Computed values

We ran GGA-PBEsol on a W dopant on a Ti site in ScTiNi₄Al₂ in P4/mmm (1 in 4) and found that its substitutional energy is 1.53 eV.
We ran r2SCAN meta-GGA on a Si dopant on a Sn site in Ni3Sn-type Mn₃Sn (1 in 6) and found that its substitutional energy is -0.07 eV.
When an Ir dopant on a Pt site in L12 Pt₃In (1 in 24) is calculated with MS1 (remark: doubtful: it includes the strain energy of another functional's geometry), the substitutional energy is 0.92 eV.
When Zn substituting for Hg (9-fold site) in CsHg in P-1 (1 in 16) is calculated with MACE-MPA-0 (machine-learned potential), the substitutional energy is 0.76 eV.
We ran PET-OMat-S (machine-learned potential) on a Ta dopant on a Hf site in HfMoGa₆ in P4/mmm (1 in 4) and found that its substitutional energy is 0.89 eV.
We ran r2SCAN meta-GGA on a La dopant on a Ba site in BaYB₁₂ in Fm-3m (1 in 4) and found that its substitutional energy is -0.81 eV.
When a Sb dopant on a Te site (site 3 of 8) in HfZr₂PtTe₈ in P3m1 (1 in 32) is calculated with rVV10, the substitutional energy is 1.22 eV.
When a P dopant on a Se site (site 9 of 10) in TaTi₂Sn₂Se₁₀ in P3m1 (1 in 30) is calculated with HSE06+D3(BJ), the substitutional energy is 1.80 eV.
When Hg substituting for Zn in ScHf2Rh4Zn in R-3m (1 in 4) is calculated with HSE06 hybrid DFT, the substitutional energy is 0.84 eV.
When Mn substituting for Na in juangodoyite Na2CuC2O6 in P21/c (1 in 8) is calculated with r2SCAN meta-GGA (remark: doubtful: it includes the strain energy of another functional's geometry), the substitutional energy is 1.25 eV.
We ran r2SCAN meta-GGA on a Sb dopant on a Cr site in Nb₆MoCr in I4/mmm (1 in 4) and found that its substitutional energy is -0.75 eV.
We ran vdW-DF2 on a Li dopant on an In site in WZ indium(III) arsenide (1 in 18) (remark: doubtful: it includes the strain energy of another functional's geometry) and found that its substitutional energy is 0.22 eV.
When a Mo dopant on a Hf site (13-fold site) in Hf₃Te₂ in I4/mmm (1 in 15) is calculated with r2SCAN+D3(BJ), the substitutional energy is 1.47 eV.
When a Cu dopant on an Ir site in Ti₄IrAu in P4/mmm (1 in 4) is calculated with r2SCAN+rVV10, the substitutional energy is 1.85 eV.
We ran DFT-LDA on Ca substituting for Mg (site 1 of 2) in MgBiO3 in R3 (1 in 8) (remark: doubtful: it includes the strain energy of another functional's geometry) and found that its substitutional energy is -1.11 eV.
When an Al dopant on a Hg site (site 3 of 3) in BeHg₃S₄ in P1 (1 in 12) is calculated with rVV10 (remark: doubtful: it includes the strain energy of another functional's geometry), the substitutional energy is -2.50 eV.
When a Ni dopant on a Fe site (8-fold site) in Fe₅Al₆ in C2/m (1 in 15) is calculated with AM05 (remark: doubtful: it includes the strain energy of another functional's geometry), the substitutional energy is -0.97 eV.
We ran DFT-LDA on a Ba dopant on a Sr site in SrPd₄Ag in F-43m (1 in 4) (remark: doubtful: it includes the strain energy of another functional's geometry) and found that its substitutional energy is 0.66 eV.
We ran r2SCAN meta-GGA on a Ga dopant on an Al site in V₇Al in R-3m (1 in 4) and found that its substitutional energy is -0.09 eV.
When Ni substituting for Ir (4-fold site) in BaIr2Sn2 in Cmme (1 in 12) is calculated with optB88-vdW (remark: doubtful: it includes the strain energy of another functional's geometry), the substitutional energy is 0.19 eV.
When a Co dopant on a Rh site in AcRhH₆ in R-3m (1 in 4) is calculated with r2SCAN+rVV10, the substitutional energy is 0.64 eV.
We ran r2SCAN+SOC on a Sb dopant on a Te site in CuCo₂Te₄ in I4₁/amd (1 in 16) (remark: doubtful: it includes the strain energy of another functional's geometry) and found that its substitutional energy is 0.52 eV.
When Cr substituting for Mn in WMn2 in Fd-3m (1 in 16) is calculated with r2SCAN meta-GGA, the substitutional energy is 0.07 eV.
We ran PET-MAD-S 1.6 (machine-learned potential) on a Mo dopant on a Nb site (12-fold site) in Nb₅Te₄ in I4/m (1 in 15) (remark: doubtful: a reported test of magnetic order or of stability may not show what is said of it) and found that its substitutional energy is 0.30 eV.